Relaxed structures from a DFT study of C on As's site at the B core of the 90° Shockley partial in BAs (F-43m)

They can include metastable forms and reference structures, such as a clean host or a free molecule. Learned potentials proposed many of the starting structures, and made any amorphous part.

The defect in the dipole's cell (As287B288C, net moment 1 μB), relaxed in r2SCAN:
576
Lattice="16.5858 -16.6472 0.0114 18.557 16.6472 -0.0169 0 0 13.5337" pbc="T T T"
As 17.339 -14.204 0.015
B 19.254 -13.499 0.011
As 13.29 -11.436 0.015
As 19.164 -11.428 0.01
B 15.244 -10.735 0.016
As 9.283 -8.671 0.016
As 15.207 -8.653 0.014
As 21.05 -8.657 0.006
B 17.167 -7.966 0.013
As 17.183 -5.89 0.015
As 22.991 -5.923 0.007
B 24.935 -5.261 0.022
B 7.267 -5.152 0.007
B 13.266 -5.169 0.012
B 19.147 -5.205 0.011
As 24.965 -3.211 0.032
As 13.343 -3.083 0.016
As 19.226 -3.131 0.013
B 21.198 -2.453 0.004
B 3.216 -2.43 0.016
B 15.358 -2.413 0.015
As 3.004 -0.34 0.044
As 15.572 -0.339 0.031
B 0.995 0.356 0.018
B 6.778 0.421 0.027
B 17.557 0.351 0.01
As 17.784 2.423 0.013
As 30.001 2.38 0.015
As 11.994 2.556 -0.004
B 25.823 3.017 0.035
B 19.777 3.117 0.009
B 31.942 3.132 0.007
B 13.954 3.173 -0.003
As 25.849 5.137 0.016
As 14.064 5.221 0.01
As 19.886 5.193 0.009
B 16.01 5.898 0.008
B 21.871 5.877 0.01
B 27.841 5.851 0.004
As 10.253 7.978 -0.003
As 16.047 7.959 0.007
As 21.906 7.965 0.006
B 12.19 8.637 0.017
B 17.989 8.658 0.003
B 23.877 8.662 0.009
As 12.183 10.675 0.033
As 17.974 10.729 0
As 23.865 10.762 0
B 14.103 11.374 -0.004
B 19.912 11.432 -0.002
As 19.837 13.509 -0.004
B 15.941 14.18 -0.01
B 26.906 -2.582 0.109
B 11.603 0.573 0.34
As 27.211 -0.587 0.409
B 9.968 0.578 1.092
As 29.489 -0.554 1.543
As 9.339 2.553 1.481
As 10.312 -2.985 1.596
B 5.571 3.19 1.649
B 7.388 5.932 1.62
As 14.415 -14.21 1.706
B 16.343 -13.499 1.706
As 16.245 -11.427 1.705
As 22.06 -11.406 1.681
B 12.259 -10.776 1.707
B 18.183 -10.733 1.701
As 12.238 -8.663 1.701
As 18.144 -8.661 1.702
As 23.946 -8.673 1.668
B 8.292 -7.956 1.708
B 14.216 -7.965 1.708
B 20.087 -7.968 1.699
B 25.879 -8.005 1.697
As 25.875 -5.978 1.708
As 14.232 -5.87 1.711
As 20.1 -5.903 1.702
As 8.294 -5.828 1.696
B 16.216 -5.193 1.709
B 22.05 -5.224 1.699
B 10.282 -5.109 1.652
As 22.114 -3.156 1.701
As 4.249 -3.098 1.709
As 16.296 -3.113 1.714
B 29.701 -2.58 1.695
B 24.065 -2.493 1.717
B 6.208 -2.354 1.716
B 18.286 -2.428 1.705
B 12.394 -2.346 1.694
As 18.48 -0.355 1.697
As 24.236 -0.409 1.685
B 20.483 0.339 1.672
B 3.982 0.378 1.743
B 14.698 0.367 1.736
B 33.234 0.35 1.677
As 14.873 2.442 1.698
As 20.739 2.41 1.693
As 3.678 2.455 1.681
B 28.875 2.987 1.703
B 16.845 3.125 1.7
B 22.777 3.076 1.694
B 11.182 3.307 1.692
As 28.83 5.125 1.695
As 16.958 5.196 1.7
As 22.857 5.168 1.697
As 11.205 5.31 1.693
B 24.859 5.837 1.716
B 13.141 5.935 1.702
B 18.922 5.89 1.698
As 13.159 7.971 1.707
As 18.963 7.967 1.696
As 24.878 7.959 1.702
B 15.088 8.656 1.699
B 20.922 8.664 1.695
As 15.072 10.711 1.697
As 20.91 10.748 1.692
B 16.993 11.419 1.691
B 22.866 11.461 1.692
As 16.92 13.487 1.683
B 18.83 14.201 1.684
As 18.623 16.293 1.685
B 27.805 -5.321 1.755
As 27.799 -3.293 1.798
As 6.055 -0.254 1.83
As 12.739 -0.28 1.79
As 26.738 2.316 1.776
B 26.193 0.285 1.938
As 9.863 -0.228 3.072
B 8.36 3.281 3.231
B 9.41 -2.287 3.302
As 32.278 -0.381 3.336
B 23.302 0.304 3.348
B 30.237 0.313 3.313
As 8.339 5.296 3.312
As 17.35 -14.202 3.391
B 19.266 -13.492 3.388
As 13.286 -11.442 3.396
As 19.165 -11.427 3.39
B 15.243 -10.74 3.396
B 21.086 -10.728 3.382
As 9.281 -8.675 3.398
As 15.208 -8.658 3.397
As 21.048 -8.672 3.387
B 17.168 -7.97 3.395
B 22.982 -7.999 3.372
B 11.251 -7.943 3.388
As 22.979 -5.955 3.386
As 17.184 -5.893 3.398
As 11.258 -5.822 3.374
B 24.917 -5.319 3.393
B 13.255 -5.155 3.404
B 19.147 -5.207 3.395
B 7.309 -5.102 3.395
As 24.929 -3.301 3.399
As 30.64 -3.208 3.406
As 13.313 -3.06 3.417
As 19.224 -3.134 3.395
As 7.3 -2.965 3.386
B 21.188 -2.451 3.391
B 3.199 -2.43 3.39
B 15.343 -2.405 3.412
As 21.349 -0.373 3.376
As 2.979 -0.337 3.392
B 1.001 0.359 3.376
B 17.564 0.352 3.416
As 17.786 2.424 3.394
As 23.711 2.364 3.416
As 29.97 2.388 3.375
As 12.026 2.485 3.38
As 6.485 2.561 3.379
B 13.972 3.143 3.399
B 19.782 3.115 3.387
B 31.932 3.123 3.375
As 25.843 5.131 3.434
As 14.062 5.208 3.393
As 19.89 5.194 3.388
B 27.84 5.844 3.395
B 16.01 5.89 3.392
B 21.876 5.879 3.387
B 10.256 5.969 3.379
As 10.254 7.992 3.39
As 16.046 7.954 3.389
As 21.913 7.972 3.385
B 12.196 8.638 3.404
B 17.988 8.655 3.388
B 23.889 8.676 3.388
As 12.189 10.669 3.422
As 17.972 10.727 3.383
As 23.887 10.789 3.381
B 14.102 11.384 3.396
B 19.908 11.429 3.381
As 19.83 13.504 3.373
B 15.938 14.182 3.372
B 26.826 -2.594 3.507
As 15.556 -0.332 3.45
B 11.804 0.4 3.469
B 25.813 3.01 3.477
B 6.939 0.57 3.677
As 26.515 -0.592 3.81
B 8.575 0.569 4.421
As 24.224 -0.566 4.932
As 9.194 2.528 4.935
B 33.219 0.349 5.037
B 7.381 5.946 5.034
As 18.625 16.293 5.043
As 14.403 -14.214 5.084
B 16.342 -13.504 5.087
As 16.241 -11.431 5.088
As 22.047 -11.391 5.086
B 12.283 -10.741 5.089
B 18.181 -10.738 5.086
As 18.141 -8.667 5.087
As 23.944 -8.662 5.069
As 12.252 -8.642 5.083
B 8.288 -7.961 5.091
B 14.224 -7.955 5.088
B 20.084 -7.979 5.082
B 25.878 -7.99 5.091
As 25.875 -5.959 5.099
As 14.238 -5.868 5.09
As 20.092 -5.918 5.085
As 8.29 -5.838 5.085
B 22.038 -5.256 5.081
B 27.81 -5.306 5.125
B 16.221 -5.192 5.09
B 10.273 -5.114 5.074
As 22.085 -3.202 5.082
As 4.221 -3.12 5.076
As 16.304 -3.115 5.095
As 10.291 -2.995 5.054
B 24.023 -2.58 5.076
B 29.661 -2.505 5.086
B 6.156 -2.365 5.072
B 18.293 -2.427 5.089
B 12.34 -2.342 5.131
As 18.491 -0.352 5.099
As 29.481 -0.41 5.053
As 5.798 -0.282 5.139
B 20.471 0.345 5.077
B 3.843 0.374 5.099
As 14.881 2.441 5.099
As 20.722 2.417 5.087
As 3.648 2.462 5.077
B 16.853 3.121 5.089
B 22.744 3.098 5.086
B 28.956 3.091 5.095
B 5.532 3.214 5.079
B 11.131 3.178 5.066
As 11.177 5.236 5.068
As 16.959 5.195 5.085
As 22.845 5.181 5.085
As 28.881 5.18 5.083
B 13.121 5.9 5.086
B 18.924 5.886 5.081
B 24.844 5.859 5.1
As 13.147 7.949 5.091
As 18.962 7.962 5.078
As 24.871 7.968 5.085
B 15.084 8.638 5.081
B 20.92 8.656 5.077
As 15.073 10.692 5.078
As 20.903 10.738 5.071
B 16.991 11.416 5.073
B 22.854 11.445 5.07
As 16.922 13.489 5.066
B 18.834 14.201 5.064
As 27.798 -3.275 5.16
B 14.581 0.373 5.159
As 26.988 2.35 5.164
As 12.504 -0.255 5.264
B 27.53 0.308 5.324
As 8.668 -0.25 6.43
B 9.129 -2.308 6.678
As 21.428 -0.382 6.733
As 32.358 -0.374 6.743
B 23.48 0.305 6.703
B 30.415 0.307 6.714
As 23.75 2.373 6.747
B 8.354 3.252 6.696
As 8.33 5.274 6.728
As 17.342 -14.203 6.785
B 19.261 -13.494 6.787
As 13.291 -11.436 6.782
As 19.164 -11.425 6.78
B 15.245 -10.736 6.782
B 21.083 -10.71 6.778
As 9.282 -8.671 6.785
As 15.208 -8.653 6.781
As 21.05 -8.658 6.778
B 17.168 -7.967 6.78
B 22.991 -7.987 6.773
B 11.253 -7.948 6.776
As 17.183 -5.89 6.782
As 22.995 -5.932 6.779
As 11.266 -5.832 6.764
B 24.936 -5.264 6.79
B 7.254 -5.165 6.774
B 13.264 -5.166 6.783
B 19.148 -5.206 6.778
As 24.965 -3.212 6.799
As 30.642 -3.224 6.761
As 7.186 -3.073 6.762
As 13.337 -3.08 6.79
As 19.226 -3.132 6.78
B 21.199 -2.454 6.77
B 3.204 -2.431 6.778
B 15.354 -2.411 6.786
As 2.958 -0.341 6.795
As 15.569 -0.337 6.805
B 0.971 0.355 6.779
B 6.725 0.405 6.81
B 17.555 0.351 6.781
As 17.78 2.423 6.786
As 30.002 2.38 6.78
As 6.498 2.494 6.766
As 12.057 2.557 6.8
B 25.823 3.017 6.802
B 19.773 3.117 6.779
B 31.944 3.132 6.773
B 13.994 3.177 6.784
As 25.848 5.137 6.783
As 14.073 5.227 6.782
As 19.884 5.192 6.776
B 10.254 5.944 6.76
B 16.016 5.902 6.777
B 21.868 5.875 6.777
B 27.84 5.851 6.771
As 10.253 7.974 6.765
As 16.05 7.962 6.775
As 21.903 7.961 6.773
B 12.191 8.636 6.785
B 17.99 8.658 6.77
B 23.873 8.656 6.776
As 12.183 10.675 6.8
As 17.973 10.729 6.766
As 23.856 10.753 6.766
B 14.104 11.374 6.763
B 19.909 11.43 6.764
As 19.83 13.506 6.76
B 15.941 14.18 6.756
B 26.907 -2.583 6.876
B 11.597 0.576 7.082
As 27.212 -0.588 7.176
B 9.945 0.605 7.776
As 29.491 -0.555 8.31
B 10.271 -5.088 8.435
As 10.284 -2.948 8.387
B 20.482 0.339 8.439
B 33.231 0.349 8.446
As 9.332 2.544 8.364
B 7.39 5.917 8.444
As 14.413 -14.211 8.473
B 16.342 -13.5 8.475
As 16.244 -11.427 8.472
As 22.055 -11.405 8.463
B 12.259 -10.776 8.473
B 18.182 -10.733 8.471
As 12.238 -8.663 8.468
As 18.144 -8.661 8.47
As 23.948 -8.682 8.465
B 8.291 -7.955 8.476
B 14.215 -7.965 8.475
B 20.087 -7.968 8.469
B 25.879 -8.008 8.468
As 25.874 -5.98 8.475
As 14.231 -5.87 8.478
As 20.1 -5.903 8.47
As 8.288 -5.827 8.464
B 27.805 -5.322 8.523
B 16.216 -5.194 8.476
B 22.05 -5.225 8.467
As 22.114 -3.157 8.467
As 4.227 -3.114 8.474
As 16.296 -3.113 8.481
B 29.702 -2.581 8.463
B 24.065 -2.493 8.483
B 6.176 -2.376 8.48
B 18.286 -2.428 8.472
B 12.379 -2.337 8.465
As 18.48 -0.355 8.465
As 24.237 -0.409 8.451
As 5.929 -0.292 8.532
B 3.903 0.371 8.489
B 14.681 0.368 8.508
As 26.738 2.316 8.542
As 14.869 2.443 8.491
As 20.739 2.409 8.461
As 3.667 2.455 8.474
B 28.875 2.987 8.469
B 16.842 3.124 8.481
B 22.777 3.076 8.461
B 5.563 3.194 8.466
B 11.18 3.308 8.46
As 28.83 5.125 8.461
As 16.956 5.195 8.471
As 22.856 5.168 8.464
As 11.203 5.311 8.471
B 24.859 5.836 8.483
B 13.139 5.936 8.472
B 18.92 5.888 8.467
As 13.158 7.971 8.476
As 18.96 7.964 8.464
As 24.877 7.959 8.469
B 15.088 8.656 8.467
B 20.919 8.659 8.462
As 15.071 10.71 8.465
As 20.903 10.741 8.459
B 16.992 11.418 8.459
B 22.855 11.45 8.458
As 16.918 13.486 8.45
B 18.827 14.199 8.452
As 18.616 16.291 8.455
As 27.8 -3.294 8.566
As 12.71 -0.274 8.557
B 26.193 0.285 8.704
As 9.766 -0.132 9.877
B 22.978 -7.99 10.149
As 11.256 -5.819 10.141
B 9.361 -2.231 10.104
As 21.35 -0.373 10.142
As 32.279 -0.382 10.106
B 23.303 0.304 10.114
B 30.236 0.313 10.082
As 29.969 2.388 10.142
B 31.93 3.121 10.141
As 8.363 5.229 10.134
As 23.882 10.787 10.147
B 19.904 11.425 10.149
As 19.824 13.499 10.142
B 15.938 14.181 10.141
As 17.34 -14.204 10.165
B 19.253 -13.496 10.167
As 13.285 -11.444 10.162
As 19.161 -11.429 10.162
B 15.242 -10.741 10.163
B 21.082 -10.727 10.158
As 9.28 -8.675 10.165
As 15.207 -8.659 10.163
As 21.046 -8.671 10.158
B 17.167 -7.97 10.162
B 11.25 -7.943 10.155
As 17.184 -5.894 10.164
As 22.977 -5.95 10.155
B 24.916 -5.319 10.16
B 13.254 -5.153 10.17
B 19.146 -5.206 10.161
B 7.303 -5.103 10.16
As 24.929 -3.3 10.166
As 30.64 -3.209 10.174
As 13.31 -3.057 10.181
As 19.225 -3.134 10.161
As 7.281 -2.964 10.154
B 3.192 -2.437 10.16
B 15.341 -2.406 10.177
B 21.188 -2.449 10.156
As 2.968 -0.346 10.168
As 15.548 -0.333 10.217
B 0.994 0.356 10.152
B 11.779 0.42 10.231
B 17.56 0.351 10.182
As 17.788 2.424 10.166
As 23.713 2.364 10.182
As 6.532 2.546 10.18
As 11.959 2.496 10.179
B 25.813 3.01 10.244
B 13.93 3.144 10.187
B 19.784 3.114 10.156
As 25.843 5.131 10.2
As 14.052 5.206 10.166
As 19.89 5.193 10.156
B 27.84 5.844 10.162
B 16.003 5.887 10.161
B 21.876 5.878 10.155
B 10.252 5.971 10.156
As 10.25 7.991 10.159
As 16.042 7.951 10.158
As 21.911 7.971 10.152
B 12.192 8.635 10.172
B 17.984 8.652 10.156
B 23.888 8.675 10.156
As 12.188 10.667 10.191
As 17.969 10.724 10.151
B 14.1 11.382 10.164
B 26.826 -2.594 10.274
B 6.637 0.542 10.253
B 8.501 3.148 10.311
As 26.515 -0.591 10.577
B 9.113 0.997 11.523
As 24.225 -0.566 11.698
C 9.232 2.59 11.732
As 23.943 -8.659 11.836
As 12.253 -8.646 11.847
B 20.08 -7.977 11.849
As 8.29 -5.834 11.85
B 22.035 -5.247 11.847
B 10.273 -5.112 11.836
As 22.083 -3.197 11.848
As 4.221 -3.123 11.846
As 10.292 -2.986 11.811
B 24.023 -2.579 11.843
B 6.159 -2.379 11.838
As 29.48 -0.41 11.821
B 20.472 0.345 11.842
B 33.221 0.348 11.81
As 3.65 2.455 11.845
B 10.847 3.12 11.814
B 5.533 3.196 11.847
As 11.145 5.206 11.836
As 28.88 5.179 11.849
B 18.922 5.885 11.848
B 7.388 5.951 11.803
As 18.961 7.961 11.846
B 15.075 8.63 11.848
B 20.92 8.655 11.845
As 15.069 10.688 11.846
As 20.903 10.738 11.84
B 16.988 11.413 11.841
B 22.855 11.444 11.839
As 16.921 13.487 11.835
B 18.834 14.199 11.835
As 18.63 16.291 11.82
As 14.399 -14.214 11.853
B 16.334 -13.506 11.856
As 16.239 -11.432 11.856
As 22.055 -11.399 11.851
B 12.283 -10.743 11.854
B 18.177 -10.738 11.854
As 18.139 -8.667 11.854
B 8.289 -7.96 11.857
B 14.224 -7.956 11.854
B 25.876 -7.986 11.858
As 25.875 -5.957 11.866
As 14.24 -5.869 11.854
As 20.09 -5.916 11.852
B 27.809 -5.305 11.892
B 16.222 -5.193 11.855
As 27.798 -3.274 11.927
As 16.306 -3.116 11.859
B 29.661 -2.505 11.854
B 18.294 -2.427 11.854
B 12.34 -2.339 11.892
As 18.492 -0.353 11.863
As 5.847 -0.303 11.897
B 3.867 0.369 11.864
B 14.572 0.373 11.922
As 14.867 2.44 11.866
As 20.726 2.417 11.853
As 26.988 2.35 11.931
B 16.846 3.12 11.855
B 22.746 3.098 11.853
B 28.956 3.091 11.862
As 16.957 5.194 11.852
As 22.846 5.182 11.852
B 13.098 5.878 11.854
B 24.845 5.86 11.867
As 13.135 7.936 11.859
As 24.872 7.969 11.852
As 12.49 -0.253 12.029
B 27.529 0.308 12.092
As 8.743 -0.182 13.232
B 8.505 3.163 13.18
B 9.159 -2.285 13.419
As 8.356 5.228 13.45
B 21.083 -10.713 13.537
B 11.256 -7.954 13.537
B 22.985 -7.971 13.527
As 11.271 -5.844 13.521
As 30.642 -3.224 13.528
As 7.206 -3.054 13.528
As 21.428 -0.381 13.499
As 32.356 -0.374 13.511
B 23.481 0.305 13.47
B 30.414 0.308 13.482
As 23.751 2.373 13.514
As 6.574 2.497 13.48
B 10.253 5.954 13.518
